Simulation summary

Pca2_1 Hf₀.₅Zr₀.₅O₂ (111) slab in vacuum (5 cation layers), polar axis along c, alternating Hf and Zr planes, 2 OH⁻ adsorbed on the positive surface and 2 H⁺ on the negative surface per 45 Å² cell by r²SCAN+rVV10 (remark: not checked against measurements; sensitive to the arrangement of H) => vacuum level at the polarization's positive face minus that at its negative face 0.05 eV